crystal & system & theory & remark & result \\
\hline
HfO$_2$($\bar{1}$11) (monoclinic, hydroxylated, 2.3 terminal OH nm⁻² + 2.3 bridging OH nm⁻²) & C atom (in C4H12NSi; bonded to 3 H and N; one of 2 alike) of the adsorbed product of the step O-H* + SiMe2(NMe2)2 → O-SiMe2(NMe2)* + HNMe2, θ = 0.76 nm⁻² & r2SCAN ΔSCF on r2SCAN+rVV10 geometries & its lab check passed, but had no case like this; the product may have lower forms & binding energy E$_b$ of the carbon 1s level with respect to the vacuum level of the surface without adsorbates (calibrated to one measured line) 290.49 eV \\
bare, unpassivated (100) TiN & C atom (bonded to F and 2 C; one of 2 alike) of intact adsorbed hexafluorobutadiene, θ = 0.86 nm⁻² & PBEsol ΔSCF on r2SCAN+rVV10 geometries & its lab check passed, but had no case like this; partly dissociated, with a bond stretched by over 18%; at best metastable, as a reacted form is lower & BE(C 1s) relative to the Fermi edge with single-line experimental calibration 286.49 eV \\